Simulation summary

WZrTe₄ in Pmn2₁ / PBE+D3(BJ) / ρ_calc: 8.351 g/cm^3 / average nearest-neighbour interatomic distance: 2.777 Å / unit-cell parameter a: 3.505 Å / lattice parameter b: 6.770 Å / lattice parameter c: 13.16 Å / average nearest-neighbor distance around Zr (CN = 8): 2.942 Å
TiTaNbAl₉ in Cm / r²SCAN / ρ_calc: 4.989 g/cm^3 / average nearest-neighbour interatomic distance: 2.697 Å / unit-cell parameter a: 13.80 Å / lattice parameter b: 5.412 Å / lattice parameter c: 5.061 Å / cell angle beta (conventional cell): 96.01 deg
Si2GeO6 in C222 / GGA-PBEsol / ρ_calc: 2.830 g/cm^3 / average nearest-neighbour interatomic distance: 1.630 Å / unit-cell parameter a: 5.143 Å / lattice parameter b: 9.048 Å / lattice parameter c: 5.670 Å / average nearest-neighbor distance around Si (CN = 4): 1.618 Å
SiGe₃ in P3m1 / GGA-PBE / ρ_calc: 4.447 g/cm^3 / average nearest-neighbour interatomic distance: 2.451 Å / unit-cell parameter a: 4.006 Å / lattice parameter c: 6.608 Å / average nearest-neighbor distance around Si (CN = 4): 2.446 Å / average nearest-neighbor distance around Ge (CN = 4): 2.467 Å
NaSnBi2 in P4/mmm / r²SCAN / ρ_calc: 8.043 g/cm^3 / average nearest-neighbour interatomic distance: 3.420 Å / average nearest-neighbor distance around Sn (CN = 12): 3.445 Å / average nearest-neighbor distance around Bi (CN = 12): 3.445 Å
GeC3Si12 in Pm / GGA-PBEsol / ρ_calc: 2.875 g/cm^3 / average nearest-neighbour interatomic distance: 2.108 Å / unit-cell parameter a: 6.157 Å / lattice parameter b: 3.530 Å / lattice parameter c: 12.03 Å / cell angle beta (conventional cell): 99.97 deg
Ru₂Pt₅Ge₂Si₂ in P3m1 / GGA-PBEsol / ρ_calc: 13.55 g/cm^3 / average nearest-neighbour interatomic distance: 2.485 Å / unit-cell parameter a: 4.066 Å / lattice parameter c: 11.80 Å / average nearest-neighbor distance around Pt (CN = 11): 2.799 Å
Ca₃Si₅Ge in R3 / GGA-PBE / ρ_calc: 2.794 g/cm^3 / average nearest-neighbour interatomic distance: 2.622 Å / unit-cell parameter a: 6.793 Å / lattice parameter c: 14.87 Å / average nearest-neighbor distance around Ge (CN = 3): 2.489 Å / average nearest-neighbor distance around Si (CN = 3): 2.424 Å
Sn₅SiGe₆ in P31m / GGA-PBEsol / ρ_calc: 5.391 g/cm^3 / average nearest-neighbour interatomic distance: 2.539 Å / unit-cell parameter a: 7.341 Å / lattice parameter c: 6.978 Å / average nearest-neighbor distance around Si (CN = 4): 2.418 Å / average nearest-neighbor distance around Sn (CN = 4): 2.643 Å
CaYScTe2Se2 in P2/m / GGA-PBEsol / ρ_calc: 4.885 g/cm^3 / average nearest-neighbour interatomic distance: 2.787 Å / unit-cell parameter a: 6.882 Å / lattice parameter b: 4.158 Å / lattice parameter c: 7.147 Å / cell angle beta (conventional cell): 102.6 deg
Al₅Ga₃N₈ in P-4 / GGA-PBE / ρ_calc: 4.282 g/cm^3 / average nearest-neighbour interatomic distance: 1.916 Å / unit-cell parameter a: 4.455 Å / lattice parameter c: 8.913 Å / average nearest-neighbor distance around Al (CN = 4): 1.905 Å
KNa3Ba2Sn2O8 in P1 / GGA-PBEsol / ρ_calc: 4.853 g/cm^3 / average nearest-neighbour interatomic distance: 2.231 Å / unit-cell parameter a: 6.020 Å / lattice parameter b: 6.792 Å / lattice parameter c: 7.379 Å / average nearest-neighbor distance around K (CN = 5): 2.608 Å
hexagonal LaH₃O₃ / GGA-PBEsol / ρ_calc: 4.586 g/cm^3 / average nearest-neighbour interatomic distance: 1.199 Å / unit-cell parameter a: 6.476 Å / lattice parameter c: 3.786 Å / average nearest-neighbor distance around La (CN = 15): 2.684 Å [expt.: density = 4.45 g/cm³ (hexagonal), a = 6.523, c = 3.855 Å (hexagonal)]
TaNb3P4 in C2 / GGA-PBEsol / ρ_calc: 7.800 g/cm^3 / average nearest-neighbour interatomic distance: 2.515 Å / unit-cell parameter a: 4.694 Å / lattice parameter b: 11.28 Å / lattice parameter c: 4.694 Å / cell angle beta (conventional cell): 90.09 deg
Cd₈Se₄TeS₃ in R3m / GGA-PBE / ρ_calc: 5.140 g/cm^3 / average nearest-neighbour interatomic distance: 2.627 Å / unit-cell parameter a: 8.695 Å / lattice parameter c: 21.30 Å / average nearest-neighbor distance around Te (CN = 4): 2.792 Å / average nearest-neighbor distance around S (CN = 4): 2.602 Å
Sr₂HfZrS₆ in I4/m / DFT-LDA / ρ_calc: 4.736 g/cm^3 / average nearest-neighbour interatomic distance: 2.578 Å / unit-cell parameter a: 6.680 Å / lattice parameter c: 10.02 Å / average nearest-neighbor distance around S (CN = 2): 2.487 Å